formula  case  method  result
the product complex of the gas-phase protolysis InFI2 + HI → InI3 + HF  singlet  ωB97X-D3(BJ)  In-F bond length (bond that breaks during the reaction) 2.47 Å; MBO of the In–F bond that breaks in the reaction 0.19; H-I bond length (bond that breaks during the reaction) 2.74 Å; MBO of the H–I bond that breaks in the reaction 0.07; In-I bond distance (bond that forms during the reaction) 2.64 Å; In-I Mayer bond order (bond formed by the reaction) 0.98
entrance-channel complex of the gas-phase InF3 + PH3 → In(PH2)F2 + HF protolysis  multiplicity: singlet  ωB97X-D3(BJ)  In-F bond length (bond that breaks during the reaction) 1.95 Å; MBO of the In–F bond that breaks in the reaction 0.82; H-P bond length (bond that breaks during the reaction) 1.41 Å; MBO of the H–P bond that breaks in the reaction 0.96; In-P bond distance (bond that forms during the reaction) 2.63 Å; In-P Mayer bond order (bond formed by the reaction) 0.44